First-principles data

When the reactant complex of the gas-phase abstraction Ir(EtCp)(CO)2 + CH3 → Ir(cyclo[C(CHCH3)CHCHCHCH])(CO)2 + CH4 (doublet) is calculated with PW6B95-D3(BJ)//ωB97X-D3(BJ) (remark: not checked against measurements), the H − H(separated reactants) at 298 K is -5.2 kJ/mol.

We ran PBEsol on HSE06 geometries on the silicon-silicon pair (SiAl–SiAl) in theta-Al2O3 in #12 (charge -1, spin 1/2, on the Al site with 4 O at a mean 1.77 Å and the Al site with 6 O at a mean 1.93 Å, about Cs symmetry, nucleus: Al with 6 O at 1.84 to 1.98 Å, 3.23 Å from the atom with the most spin, mean of 2 alike) (remark: this charge is never the stable one; the isotropic part lacks core polarization) and found that its a_iso(²⁷Al) is 50.2 MHz and its axial part b of the aluminum-27 hyperfine interaction (A∥ = A_iso + 2b) is 2.65 MHz.

When an O atom (of a hydroxyl; neighbours In at 2.14 Å (which has 5 O), Zn at 2.21 Å (4 O), In at 2.27 Å (6 O); H at 0.984 Å; 0.98 Å from the defect) at interstitial H (charge -1; as a hydroxyl; nearest metals In at 2.4 Å, Ga at 2.5 Å, In at 2.5 Å, In at 2.6 Å and Zn at 2.7 Å) in amorphous In-Ga-Zn oxide (In:Ga:Zn = 4:1:1) is calculated with r2SCAN (remark: not checked against measurements; a learned potential made the glass; it may ionize in a larger cell; metals trap two of the electrons, and in HSE06 such forms are almost never as stable as charge +1; includes a lasting rearrangement of the glass; without the cell's charged background, about 0.2 eV higher per unit of positive charge; with the core hole its sign may differ), the O 1s BE shift (initial state only) vs. mean O BE of the defect-free film is 1.31 eV and the O 1s BE shift (initial state only, same atom, defective minus pristine) is 1.16 eV.

We ran r2SCAN on an arsenic-for-aluminum substitution (AsAl) in wurtzite AlN (net spin 1 μB at charge -3 and 0 μB at charge -4) (remark: one charge is never the lowest (negative U); an unsure charge correction; one charge would lose its carrier to a band; such values missed their lab check) and found that its emission linewidth at 0 K for hole capture by the -4 charge state is 0.49 eV.

When the magnesium-nitrogen pair (MgB–NB) in h-BN in #194 (at the measured lattice, charge 0, spin 1/2, about C1 symmetry, nucleus: N with 1 N at 1.39 Å and 2 B at 1.45 to 1.47 Å, 1.39 Å from the atom with the most spin) is calculated with r2SCAN on HSE06 geometries, the ¹⁴N nuclear quadrupole coupling constant is 4.99 MHz and the Voronoi spin population of the atom is 0.066 electrons.

We ran LAK ΔSCF on r2SCAN geometries on an O atom (neighbours In at 2.14 Å (which has 5 O), In at 2.15 Å (4 O), In at 2.16 Å (4 O); 1.53 Å from the defect) at an O vacancy (charge +2; the missing O was bonded to 4 In; nearest metals In at 1.7 Å, In at 2.5 Å, In at 2.7 Å, In at 2.7 Å and Zn at 3.5 Å) in amorphous In-Zn oxide (In:Zn = 1:1) (remark: not checked against measurements; a learned potential made the glass; the structure isn't a minimum in HSE06; without the cell's charged background, about 0.2 eV higher per unit of positive charge) and found that its O 1s BE shift vs. mean O BE of the defect-free film is 0.59 eV.

When a C atom (in C16H41HfN4; bonded to 3 H and C; one of 8 alike) of reacted Hf(NEt2)4 (turned into C16H41HfN4 (with H from the slab, on O)) on Si(100)-(2×1) with every dimer capped by one OH and one H, the OH groups aligned on one side of the row (coverage 0.42 per nm²) is calculated with r2SCAN ΔSCF on r2SCAN+rVV10 geometries (remark: its lab check passed, but had no case like this; the surface is metastable, as it has a lower form; other products may be lower), the C 1s binding energy (referenced to the vacuum level of the adsorbate-free surface, calibrated to one measured line) is 289.56 eV.

We ran r2SCAN on HSE06 geometries on the aluminum-silicon pair (AlZr–SiZr) in monoclinic O2Zr in #14 (charge 0, spin 1/2, about C1 symmetry, nucleus: Zr with 7 O at 2.04 to 2.36 Å, 2.16 Å from the atom with the most spin) (remark: a lower, rearranged state exists; the isotropic part lacks core polarization; in a test radical the isotropic part was over 25% off the all-electron value) and found that its ⁹¹Zr anisotropic hyperfine coupling constant b (A∥ = a + 2b) is -0.42 MHz.

When CH3CH(CH3)OH* dissociation to CH3CH(CH3)O* and H* on the PhEt-covered Ru(0001) surface (1.3 PhEt/nm²) (1.59 nm² cell, PhEt: ethylbenzene) is calculated with r2SCAN+rVV10//rev-vdW-DF2 (remark: the same calculation in rev-vdW-DF2 missed its lab check on clean surfaces' barriers; the clean surface's cell may differ in width), the transition-state energy relative to that on the clean surface, both referenced to the gas phase is 0.01 eV.

When the aqueous cleavage of the Sn-O bond of SnF3-OSi(OH)3 (a cluster model of a silicate of Sn) by HF2⁻ (3 further explicit waters, etchant at 1 mol/L, a path on which the metal first binds the new group) is calculated with r2SCAN-D4/SMD//B3LYP-D4 (remark: this method missed its lab check; includes the metal's uptake of water; the metal may hold too few waters; forms with a further bridge, which can be much lower, were left out), the ΔG of the reactant complex vs. separated reactants (25 °C) is -150.2 kJ/mol, the ΔG_TS1 relative to the sum of the isolated reactants (Sn–F bond making, T = 25 °C) is -95.5 kJ/mol, the ΔG(INT1) at 25 °C relative to separated reactants (scissile bond intact, incoming non-water ligand coordinated to the metal) is -164.3 kJ/mol, the Gibbs energy change from the separated reactants to transition state 2 (formation of the Sn–F bond accompanied by hydrogen transfer) at 25 °C is -110.8 kJ/mol, the relative Gibbs energy ΔG of INT2 (bond uncleaved, incoming non-water group bound to the metal, 25 °C, separated reactants as zero) is -176.5 kJ/mol and the Gibbs free energy of TS3 (2 H transfers) relative to the separated reactants at 25 °C is -178.6 kJ/mol.

We ran TASK on a Si vacancy with added 4 H near the interface of SiO2 on the polar faces of 4H-SiC (0.7 Å into the 4H-SiC from interface 1, the Si face, (0001), of 4H-SiC against SiO2) (remark: one site in one model; a metastable level in HSE06; a broken-symmetry spin state; its depth differs with its charge; the same calculation in HSE06 missed its lab check) and found that its E(+2/+1) − EV in terms of the 4H-SiC valence band edge is 0.45 eV.

When interstitial H near the β-Ga2O3(-201)/a-SiO2 interface (1.5 Å into the amorphous SiO2 from interface 2, bonded to 1 O at charge +1, bonded to 1 Ga at charge -1) is calculated with TASK (remark: one site in one model; shallow levels aren't counted), the ground-state charge q at the p-type limit (EF = VBM) of β-Ga2O3 is 1 e and the stable defect charge with Fermi energy at the conduction band bottom of β-Ga2O3 is -1 e.

When an intermediate of the gas-phase oxidative addition NbCp(CO)3 + SiH2Cl2 → NbH(SiHCl2)Cp(CO)3 (singlet, with both the old and the new bonds) is calculated with ωB97X-D3(BJ), the S − S(separated reactants) at 298 K and 1 bar is -183.0 J/(mol K), the length of the additional C-Si bond between the two reactants is 2.55 Å, the Mayer bond order (MBO) of the additional C–Si bond linking the reactants is 0.17, the length of the additional C-H bond between the two reactants is 1.94 Å, the Mayer bond order (MBO) of the additional C–H bond linking the reactants is 0.13 and the sum of Hirshfeld atomic charges Σq over the fragment from reactant 1 is 0.21 e.

When [GeCl(OH)(H2O)2] (solvent: water) (seesaw, singlet) is calculated with B3LYP-D4/C-PCM with no outer waters, the largest harmonic wavenumber is 3825 cm-1.

We ran transition-state theory on r2SCAN+rVV10 with PBEsol's prefactor on a lone Ti adatom on stepped Rh(111) at the B step (triangular microfacet) (remark: this method missed its lab check on barriers; the slab's magnetism may be an artefact; the prefactor is assumed, and may be tenfold off) and found that its single-path rate of adatom descent at the step via atomic exchange at 25 °C is 5.6e+08 s⁻¹, its single-path rate of adatom descent at the step via atomic exchange at 100 °C is 3.1e+09 s⁻¹, its single-path rate of adatom descent at the step via atomic exchange at 250 °C is 2.2e+10 s⁻¹ and its single-path rate of adatom descent at the step via atomic exchange at 400 °C is 6.6e+10 s⁻¹.

When a Ga atom (bonded to 4 O; 2.46 Å from the defect) at interstitial H (charge -1; as a hydroxyl; nearest metals Ga at 2.5 Å, In at 2.7 Å, In at 3.0 Å, Ga at 3.1 Å and Zn at 3.1 Å) in amorphous mixed oxide of indium, gallium and zinc in the atomic proportions 1:2:1 is calculated with LAK on r2SCAN geometries (remark: such values missed their lab check; a learned potential made the glass; it may ionize in a larger cell; metals trap two of the electrons, and in HSE06 such forms are almost never as stable as charge +1), the ⁷¹Ga NMR quadrupolar coupling parameter C_Q is 13.7 MHz.

We ran r2SCAN on HSE06 geometries on Al on Si's site next to B on Si's site in Si2N2O in Cmc21 (charge -1, spin 1/2, about C1 symmetry, nucleus: O with 1 B at 1.46 Å and 1 Si at 1.61 Å, 2.42 Å from the atom with the most spin) (remark: in a test radical the isotropic part was over 25% off the all-electron value) and found that its ¹⁷O isotropic hyperfine coupling constant is -25.1 MHz and its axial component of the ¹⁷O hyperfine tensor, (A∥ − A_iso)/2 is -7.87 MHz.

When Nb_4 cluster on 1L-WSe2 (lowest form found, unreacted with the surface) is calculated with HSE06+D3(BJ)//r2SCAN+rVV10 (remark: the same calculation in r2SCAN+rVV10 missed its lab check; the intact adatom is only metastable), the energy released per atom when isolated adatoms aggregate into the cluster (positive if exothermic) is 1.92 eV.

When a C atom (bonded to 3 H and C; 3.3 Å above the adsorbate-free surface's top heavy atom; one of 5 alike) of intact adsorbed SiH2(NHtBu)2 on bare (0001) β-Si3N4 (coverage 0.67 per nm²) is calculated with HSE06 ΔSCF on r2SCAN+rVV10 geometries (remark: its lab check passed, but had no case like this; the surface is metastable, as it has a lower form; partly dissociated, with a bond stretched by over 18%; at best metastable, as a reacted form is lower), the C 1s binding energy (referenced to the vacuum level of the adsorbate-free surface, calibrated to one measured line) is 290.56 eV.

When Al(N(CH3)2)2(iPr-amd) adsorbed on Al/Cu-terminated θ-CuAl2(101) (iPr-amd: N,N'-diisopropylacetamidinate) is calculated with detailed balance with unit sticking on optB88-vdW//rev-vdW-DF2 (remark: the same calculation in rev-vdW-DF2 missed its lab check on binding energies), the log10 of the thermal desorption rate constant k_des in s⁻¹ at 200 °C is 0.8, the log10 of the thermal desorption rate constant k_des in s⁻¹ at 300 °C is 4.5 and the log10 of the thermal desorption rate constant k_des in s⁻¹ at 400 °C is 7.1.

We ran B3LYP-D4/C-PCM on the first transition state in the aqueous cleavage of the Si-O bond of Si(OH)2-O in the ring Si(OH)2O(SiH2O)2 (a cluster model of strained SiO2) by water (helped by NH3) (3 further explicit waters, etchant at 1 mol/L, associative path; at this point: Si-O forms and H transfer) and found that its Si(central)–O(leaving) bond length is 1.664 Å, its absolute value of the imaginary frequency is 60 cm-1, its length of the forming Si–O bond is 2.022 Å and its angle between the forming bond and the leaving-group bond is 82 °.

When ZnO in P63mc (wurtzite structure, in uniaxial strain normal to (0001), lateral lattice held) is calculated with RPBE, the tensile stress (true) at 1.2% extension is 2.21 GPa, the tensile stress (true) at 3% extension is 5.47 GPa, the tensile stress (true) at 6% extension is 10.5 GPa, the tensile stress (true) at 9% extension is 14.5 GPa, the tensile stress (true) at 10.5% extension is 15.7 GPa and the tensile stress (true) at 11.1% extension is 15.7 GPa.

We ran r2SCAN on B on Ge's site next to S on Ge's site in diamond-cubic Ge in Fd-3m (in its lowest form at each charge) and found that its Ω_rel at q = 0 is -17.6 Å³, its minimum dE_f/dε over defect orientations for biaxial tensile strain in the (001) plane, charge state 0 is 79 meV/%, its largest (most positive or least negative) strain derivative of the formation energy among defect orientations, (001) biaxial tension, q = 0 is 115 meV/%, its rate of change of the formation energy with uniaxial-stress tensile strain along [110], q = 0, lowest value over orientations is 3 meV/% and its strain sensitivity of the defect formation energy under [110] uniaxial tensile stress, signed maximum over orientations (q = 0) is 75 meV/%.

We ran binary-encounter-Bethe (BEB) theory on G0W0 levels//ωB97X-D3(BJ) on gaseous Nb(OEt) (name: ethoxoniobium) (remark: not checked against measurements) and found that its total electron ionization (EI) cross-section maximum is 15.1 Å² and its electron ionization (EI) cross-section peak energy is 67 eV.